[DFT (r2SCAN)] Ga3 Ni2 (space group P-3m1): V/N = 13.6 Å3/atom
[DFT (r2SCAN)] ThFe2B2 (space group Fddd), (101) surface, no spin: E_surf = 2.07 J/m^2